Calculated properties

crystal  case  functional  remark  isotropic part of the ¹¹⁵In hyperfine tensor [MHz]  principal value of A(¹¹⁵In) with the smallest magnitude [MHz]  principal ¹¹⁵In hyperfine coupling constant of intermediate magnitude [MHz]  ¹¹⁵In A-tensor principal value (largest by absolute value) [MHz]
amorphous InGaZnO₄ generated with a cooling rate of 3 K/ps  In atom (neighbours O at 2.13, 2.14, 2.21, 2.23 and 2.30 Å; nearest metal Zn at 2.90 Å; 2.03 Å from the defect) with the most spin in its sphere at an O vacancy (charge +1; the missing O was bonded to 2 In, 1 Ga and 1 Zn; nearest metals Zn at 1.8 Å, In at 2.0 Å, Ga at 2.1 Å, In at 3.1 Å and Ga at 3.6 Å)  r2SCAN  not checked against measurements; a learned potential made the glass; it may ionize in a larger cell; this method's Ga and In couplings were 30 to 70% too small in two measured radicals; the isotropic part lacks core polarization; this form is never the stable one in HSE06  2408  2335  2338  2551